Simulation summary

When the (10-10) AuO2Rh surface [P6_3/mmc] (10.6 Å film) is calculated with HISS+SOC (remark: doubtful: it includes the strain energy of another functional's geometry), the E_surf is 1.26 J m-2. We ran DFT-PBEsol on the (10-10) surface of Nb2ZnAl3 [P63/mmc] (4.4 Å film) and found that its E_surf is 2.06 J m-2. We ran HSE12 on the (1 0 0) LaSeSn surface [P4/nmm] (4.2 Å film) (remark: doubtful: it includes the strain energy of another functional's geometry) and found that its E_surf is 0.53 J m-2. When the (110) surface of La5AgZn4 [P4/mmm] (7.9 Å film) is calculated with DFT-PBEsol (remark: doubtful: the cells may differ in a second way, such as a distortion that only some of them made, so their differences needn't come from the stated change), the E_surf is 0.91 J m-2. We ran r2SCAN+SOC on the (1 0 1) ScSnTe surface [P4/nmm] (11.1 Å film) and found that its E_surf is 0.64 J m-2. We ran HISS on the (1 0 0) Al4Ba3 surface [Immm] (11.4 Å film) (remark: doubtful: it includes the strain energy of another functional's geometry) and found that its E_surf is 0.75 J m-2. When the (1 0 1) O6Sr3Ti2 surface [I4/mmm] (7.6 Å film) is calculated with PET-OMat-S (machine-learned potential), the E_surf is 0.71 J m-2. We ran PET-OMAD-S (machine-learned potential) on the (1 0 0) La4Sn3Y surface [I4/mcm] (12.4 Å film) and found that its E_surf is 0.84 J m-2. When the (1 0 0) Fe2Se2Tl surface [I4/mmm] (3.6 Å film) is calculated with DFT-PBEsol, the E_surf is 0.67 J m-2. When the (11-20) AsSc2Te surface [P6_3/mmc] (3.9 Å film) is calculated with HSE12 (remark: doubtful: it includes the strain energy of another functional's geometry), the E_surf is 0.78 J m-2. We ran PET-MAD-S 1.6 (machine-learned potential) on the (110) surface of BaY4In5 [P4/mmm] (5.3 Å film) and found that its E_surf is 0.84 J m-2. We ran MACE-MPA-0 (machine-learned potential) on the (010) surface of LiCdInSe3 [Cm] (10.5 Å film) and found that its E_surf is 0.33 J m-2. When the (1 0 0) NOSbTh2 surface [I-4m2] (8.0 Å film) is calculated with MACE-MPA-0 (machine-learned potential), the E_surf is 1.13 J m-2. When the (1 0 0) CaMgP4Si2 surface [I-4] (6.3 Å film) is calculated with DFT-PBEsol, the E_surf is 0.87 J m-2. When the (1 0 0) CaCu2GeS4 surface [I-42m] (5.8 Å film) is calculated with r2SCAN+rVV10, the E_surf is 0.76 J m-2. We ran EAM (force field) on the (100) surface of Ag5Cu2 [C2/m] (9.5 Å film) and found that its E_surf is 1.13 J m-2. When the (10-10) Al2Ga3InN6 surface [P31m] (4.8 Å film) is calculated with PET-MAD-S 1.6 (machine-learned potential), the E_surf is 2.17 J m-2. When the (1 1 0) O3SnSr surface [Cmcm] (9.2 Å film) is calculated with DFT-PBEsol, the E_surf is 1.14 J m-2. When the (1 0 0) Pb2Pd surface [I4/mcm] (6.9 Å film) is calculated with DFT-PBEsol, the E_surf is 0.58 J m-2. We ran DFT-r2SCAN on the (10-10) GaMg2 surface [P-62m] (6.7 Å film) and found that its E_surf is 0.81 J m-2. We ran DFT-PBEsol on the (1 0 1) Rh5SiZn4 surface [P4/mmm] (8.7 Å film) and found that its E_surf is 2.34 J m-2. When the (001) surface of TiAs [P213] (7.5 Å film) is calculated with DFT-PBEsol, the E_surf is 0.87 J m-2. We ran DFT-r2SCAN on the (0 1 0) MoTi4 surface [P2_1/m] (4.4 Å film) and found that its E_surf is 1.90 J m-2. We ran DFT-HSE06 on the (0 1 0) FrPbSb surface [C2/m] (9.2 Å film) (remark: doubtful: it includes the strain energy of another functional's geometry) and found that its E_surf is 0.28 J m-2.